Crystal & Symmetry & Case & Theory & Remark & Result \\
\hline
corundum-type gallium oxide & - & In atom occupying a Ga lattice site (In$_{\mathrm{Ga}}$), neutral & r2SCAN & - & radial distance R of the 3 nearest O atoms from In 2.06 Å; k$_{stretch}$(In–O) for the 3 nearest O atoms 10.7 eV/Å²; distance from In to each of its 4th through 6th closest O neighbors 2.21 Å; radial spring constant between indium and the 4th to 6th closest oxygen atoms 4.3 eV/Å² \\
rutile SnO2 & P42/mnm & In on Sn's site, charge -1 & PBEsol & - & radial distance R of the 2 nearest O atoms from In 2.12 Å; k$_{stretch}$(In–O) for the 2 nearest O atoms 6.4 eV/Å²; In–O distance (3rd to 6th nearest O atoms) 2.14 Å; In–O stretching force constant for the 3rd to 6th nearest O atoms 5.7 eV/Å² \\
monoclinic zirconia & P2$_{1}$/c & In atom occupying a Zr lattice site (In$_{\mathrm{Zr}}$), charge -1 & r2SCAN & - & interatomic distance r(In–O) to the 4th closest O atom 2.24 Å; bond-stretching force constant k between In and its 4th closest O atom 2.7 eV/Å²; interatomic distance r(In–O) to the 5th closest O atom 2.25 Å; bond-stretching force constant k between In and its 5th closest O atom 2.3 eV/Å²; interatomic distance r(In–O) to the 6th closest O atom 2.28 Å; bond-stretching force constant k between In and its 6th closest O atom 1.2 eV/Å² \\
monoclinic HfO2 & P21/c & In on Hf's site, charge -1 & HSE06 & - & shortest In–O interatomic distance 2.09 Å; spring constant for stretching between indium and the closest oxygen atom 7.4 eV/Å²; separation of indium from its 2nd nearest neighbouring oxygen atom 2.11 Å; In–O stretching force constant for the 2nd nearest O atom 6.4 eV/Å²; d(In–O) for the 3rd nearest O atom 2.17 Å; In–O stretching force constant for the 3rd nearest O atom 4.3 eV/Å² \\
wurtzite beryllium oxide & P6$_{3}$mc & In atom occupying a Be lattice site (In$_{\mathrm{Be}}$), charge -1 & HSE06 & from a small supercell, whose images affect the defect strongly & radial distance R of the 3 nearest O atoms from In 2.09 Å; k$_{stretch}$(In–O) for the 3 nearest O atoms 11.5 eV/Å²; interatomic distance r(In–O) to the 4th closest O atom 2.33 Å; bond-stretching force constant k between In and its 4th closest O atom 4.7 eV/Å² \\